First-principles data

According to r2SCAN, the (331) surface of Heusler Co2MnSb (Fm-3m) has a γ_surf of 1.83 J/m^2.

At the r2SCAN level, the (010) TmB₁₈C₃ surface (Imm2, No. 44) shows a γ_surf of 2.90 J/m^2.

According to r2SCAN, the (110) Ta₃Ni₄Sn₄ surface (I4̄2m, No. 121) (nonmagnetic calculation) has a γ_surf of 1.91 J/m^2.

At the r2SCAN level, the (21-30) surface of ZrN (P63/mmc) shows a γ_surf of 2.49 J/m^2.

At the r2SCAN level, the (051) surface of K2TlBi2F10 (Pmmm) shows a γ_surf of 0.26 J/m^2.

According to r2SCAN, the (100) Ni₂Pd₄CuAu surface (P4/mmm, No. 123) has a γ_surf of 1.67 J/m^2.

According to r2SCAN, the (120) LiNdBe₂F₈ surface (P2₁, No. 4) (remark: perhaps lowered by a distortion) has a γ_surf of 0.49 J/m^2.

At the r2SCAN level, the (001) Ti₅Co₂Pd₁₃ surface (C2/m, No. 12) shows a γ_surf of 1.65 J/m^2.

According to r2SCAN, the (011) VMo surface (Imma, No. 74) has a γ_surf of 3.18 J/m^2.

At the r2SCAN level, the (112) BeSeO₄ surface (I4̄, No. 82) shows a γ_surf of 0.57 J/m^2.

According to r2SCAN, the (10-10) surface of ReB2-type MnB2 (P63/mmc) has a γ_surf of 2.80 J/m^2.

At the r2SCAN level, the (101) Mn₂Be surface (I4/mcm, No. 140) shows a γ_surf of 2.21 J/m^2.

According to r2SCAN, the (102) surface of MnFe2Pd (Immm) has a γ_surf of 2.02 J/m^2.

According to r2SCAN, the (100) ordered Ba₁.₅Sr₀.₅MgIrO₆ surface (Pn3̄m, No. 224) (remark: may be polar) has a γ_surf of 1.29 J/m^2.

According to r2SCAN, the (110) surface of Sr2Ca2NiMnNb2O12 (Cc) (remark: may be polar) has a γ_surf of 1.21 J/m^2.

At the r2SCAN level, the (20-23) surface of ScRe2Os2B3C2 (P63/mmc) shows a γ_surf of 2.97 J/m^2.

According to r2SCAN, the (100) DyMo₂Fe₁₀ surface (Immm, No. 71) has a γ_surf of 2.37 J/m^2.

At the r2SCAN level, the (112) surface of Tc2MnB (Cmcm) shows a γ_surf of 2.81 J/m^2.

According to r2SCAN, the (010) CsK₄BaMg₈Ga₈(NO)F₄₈·2H₂O surface (P1, No. 1) has a γ_surf of 0.58 J/m^2.

At the r2SCAN level, the (112) FeCo₃ surface (Immm, No. 71) shows a γ_surf of 2.73 J/m^2.

At the r²SCAN+D4 level, the (120) orthorhombic CoTe₂ surface shows a γ_surf of 0.59 J/m^2.

At the r2SCAN level, the (110) Mn₂RhIr surface (Cmmm, No. 65) shows a γ_surf of 2.21 J/m^2.

At the r2SCAN level, the (103) TeO₂F₂ surface (I4₁md, No. 109) (remark: may be polar) shows a γ_surf of 0.87 J/m^2.

According to r2SCAN, the (102) surface of NaBaAlWO6 (P4/nmm) has a γ_surf of 1.01 J/m^2.

At the r2SCAN level, the (110) HfCoNi₄ surface (F4̄3m, No. 216) shows a γ_surf of 2.43 J/m^2.

At the r²SCAN+U level, the (101̄) monoclinic MnV₂O₆ surface shows a γ_surf of 0.55 J/m^2.

According to r2SCAN, the (011̄1) ZrNb₃Fe₈ surface (P3̄m1, No. 164) has a γ_surf of 2.58 J/m^2.

According to r2SCAN, the (202̄3) Co₂Rh surface (P6₃/mmc, No. 194) has a γ_surf of 2.53 J/m^2.

According to r2SCAN, the (111) ordered Ba₀.₂₅Sr₁.₇₅TiTcO₆ surface (P4/mmm, No. 123) (remark: may be polar) has a γ_surf of 1.59 J/m^2.

According to r2SCAN, the (010) AlTe₂I surface (I2₁2₁2₁, No. 24) has a γ_surf of 0.09 J/m^2.

At the r²SCAN+rVV10 level, the (011) VSBr surface (Pmmn, No. 59) shows a γ_surf of 0.22 J/m^2.

At the r2SCAN level, the (211) BaTcO₃ surface (Pm3̄m, No. 221) shows a γ_surf of 1.49 J/m^2.